Calculated properties

Crystal & Symmetry & Method & Cell volume per atom [Å^3/atom] \\
\hline
KPa$_2$As$_3$ & P$\bar{3}$m1, trigonal & GGA-PBE & 28 \\